Simulation summary

CaRb$_2$SiO$_4$ (301) (space group I-4) by r2SCAN => surface energy σ 0.7 J/m2
BeY$_2$B$_2$O$_7$ (301) (space group P-42$_1$m) by r2SCAN => surface energy σ 1.4 J/m2
YSF (space group P213), (201) surface by r2SCAN+rVV10 => surface energy σ 1.1 J/m2
Be$_2$BPN$_4$ (213) (space group I-4) by r2SCAN => surface energy σ 3.0 J/m2
Fe$_2$Zr$_2$GeSi (011) (space group Pmma) by r2SCAN => surface energy σ 2.0 J/m2
Hf$_2$CuN$_3$ (10-14) (space group R-3m) by r2SCAN => surface energy σ 1.5 J/m2
Zr6Ni7Sn6 (space group C222), (101) surface by r2SCAN => surface energy σ 1.9 J/m2
BeZn$_6$HgTe$_8$ (103) (space group P-42m) by r2SCAN+rVV10 => surface energy σ 0.6 J/m2
GaFe$_8$ (0001) (space group P-3m1) by r2SCAN => surface energy σ 2.2 J/m2
indium(I) tetrafluoroborate (InBF$_4$) (space group Pnma), (011) facet by r2SCAN+rVV10 => surface energy σ 0.2 J/m2
Ni$_4$YB (10-11) (space group P6/mmm), non-spin-polarized by r2SCAN => surface energy σ 2.2 J/m2
HfSi$_2$O$_6$ (110) (space group C2/c) by r2SCAN => surface energy σ 1.0 J/m2
Nb$_4$TaCu$_{15}$S$_{20}$ (001) (space group P-42m), another termination by r2SCAN => surface energy σ 0.5 J/m2
NiCu2Be2 (space group I4/mmm), (105) surface, no spin by r2SCAN => surface energy σ 2.1 J/m2
Ta$_9$Cr$_3$S$_{16}$ (10-13) (space group P-3m1) by r2SCAN => surface energy σ 1.1 J/m2
Pt$_2$RbGe$_2$ (001) (space group Fmmm) by r2SCAN => surface energy σ 0.3 J/m2